Formula; Symmetry; System; Theory; Remark; Result
(140)-oriented orthorhombic Sr2Zn3O5 surface; Amm2; -; r2SCAN meta-GGA; -; specific surface energy 0.71 J/m2
orthorhombic barium nitridoborate; P212121; wavelength: 355, thickness: 2000, diameter: 50, bias: 3, gap: HSE06, bands: semilocal, hole mobility: 3; AMSET (on r²SCAN's bands); with an input set by hand; electron mobility in the photodiode 5.9 cm²/(V s)
orthorhombic La3Al2Sn2; Immm; -; r²SCAN+rVV10, with independent particles; -; "film extinction coefficient at 248 nm 2.32; n (film, λ = 248 nm) 1.96"
pyrite-type ruthenium ditelluride; -; -; r2SCAN meta-GGA; -; magnetic moment per atom 0.00 μB/atom
(10-11)-oriented hexagonal Zn2TiON2 surface; P63mc; -; r2SCAN meta-GGA; may be polar; specific surface energy 1.83 J/m2
trigonal BaSnTeO6; P312; -; HSE06+D3; -; "calculated Eg^dir 4.87 eV; theoretical density 5.73 g/cm3; decomposition energy (negative if stable) -31 meV/atom"
hexagonal Ti4AlC3; P63/mmc; -; phonons alone in r²SCAN, at 300 K; -; "electron mean free path λ at 300 K (r2SCAN, with any SOC correction) 14.9 nm; resistivity due to electron-phonon scattering at 300 K 16.70 μΩ cm"
monoclinic SrCaTi2Ge2O10; P21; -; derived from HSE06, and from the Bethe-Salpeter equation (on r²SCAN's bands, from G0W0's gap), with any spin-orbit correction; -; first bright exciton energy with spin-orbit correction 4.26 eV
cubic Pd7Tl; Fm-3m; -; r2SCAN meta-GGA; -; formation energy from the elements -0.11 eV atom⁻¹
rhombohedral CdInSbTe; R3m; -; r²SCAN+rVV10; -; κL along the highest-κ direction at 300 K (r2SCAN, BTE) 5.42 W m⁻¹ K⁻¹
(100)-oriented cubic Bi5Se8 surface; F-43m; -; r²SCAN+rVV10; -; workfunction 5.41 eV
trigonal rubidium iron molybdate; P-3m1; -; r²SCAN+U; -; calculated Eg^dir 2.94 eV
hexagonal Ta5Ge3B; P63/mcm; -; r2SCAN meta-GGA; -; "modulus of rigidity (G) 123 GPa; tensile modulus 312 GPa"
trigonal Ca3Ta6O11; P-3m1; -; HSE06 hybrid DFT; -; calculated Eg^dir 1.80 eV
orthorhombic AgPtAsS2; Cmc21; -; HSE06 hybrid DFT; -; calculated band gap 0.71 eV
hexagonal Sc2TaB6; P6/mmm; -; the Boltzmann equation for a metal (r²SCAN, scaled by Ziman's formula, with PBEsol's spin-orbit correction); -; phonon-limited resistivity at 77 K from the Ziman formula (r2SCAN, including any spin-orbit correction) 0.55 μΩ cm
rhombohedral CdGa4P4S; R3m; -; HSE06 hybrid DFT; -; calculated band gap 2.31 eV
cubic caesium hexachlororuthenate(IV); Fm-3m; -; r²SCAN+rVV10; -; "maximum local moment m_max 1.35 μB; spontaneous magnetization 0.00 T"
zircon-type lutetium orthoarsenate; -; -; AMSET without the carriers' screening of phonons (r²SCAN's bands fitted to HSE06's, with spin-orbit coupling); -; "ratio of POP to total scattering rate for electrons in the pristine crystal at T = 900 K 99 %; best-to-worst-axis S²σ ratio at 900 K from AMSET, at the electron concentration that maximizes the best-axis S²σ 1.3; maximum n-type power factor along the best axis at 900 K (AMSET) 2.4 μW/(cm K²); electrical conductivity at an electron concentration of 10¹⁹ cm⁻³ and 900 K (AMSET) 11 S/cm; electron drift mobility μ computed using AMSET at a carrier density of 10¹⁹ cm⁻³ and 900 K 7 cm²/(V s)"
trigonal LiHfSe2; P-3m1; -; r2SCAN meta-GGA; -; "rms electron velocity at the Fermi level 6.37 10⁵ m/s; plasma energy along the a direction 5.09 eV; plasma frequency ωp along b 5.09 eV; plasma frequency along the c axis 1.76 eV"
Ba4AlNbO8; Cmmm; -; HSE06 hybrid DFT; -; V/N 15.2 Å³ per atom
monoclinic Cu2Ga2Se3S; C2; -; HSE06 hybrid DFT; -; "a-axis lattice thermal conductivity at 300 K (BTE, HSE06) 6.51 W m⁻¹ K⁻¹; BTE-calculated LTC along the b axis at 300 K using HSE06 5.96 W m⁻¹ K⁻¹; HSE06 lattice thermal conductivity κ_lat in the c direction at 300 K from the phonon Boltzmann equation 5.80 W m⁻¹ K⁻¹; MFP below which phonons contribute 50% of κ_lat at 300 K (HSE06, BTE) 147.0 nm; isotropic average of κl at 300 K in the absence of isotopic disorder (HSE06 Boltzmann transport calculation) 6.16 W m⁻¹ K⁻¹; relative weight of the four-phonon channel in the scattering of phonons that carry heat, from HSE06-based Boltzmann transport at 300 K 11.6 %"
monoclinic dirubidium molybdate; -; -; HSE06 hybrid DFT; -; calculated band gap 6.00 eV
PbZrO4; P2/c; -; a learned potential, harmonic, on a structure that the potential relaxed and DFT didn't; -; "lowest Γ-point optical phonon frequency from a machine-learned potential (negative if imaginary) 102 1/cm; ω_max(Γ) (MLIP, no LO-TO splitting) 725 1/cm; lowest phonon frequency at cell-doubling wavevectors from a machine-learning potential (negative if imaginary) 60 1/cm; MLIP minimum phonon frequency ω_min (negative if imaginary, otherwise 0) 0 1/cm; maximum phonon frequency (machine-learning potential) 763 1/cm; average phonon frequency from a machine-learning interatomic potential 344 1/cm"